First-principles data

compound & symmetry & theory & bulk elastic modulus [GPa] \\
\hline
tetragonal AlGa$_2$YN$_4$ & I$\bar{4}$, #82 & SevenNet-l3i5 (machine-learned potential) & 149 \\
tetragonal Ga$_2$Ir$_4$Sr$_4$SiGe & I4mm, #107 & PET-OMat-S (machine-learned potential) & 41 \\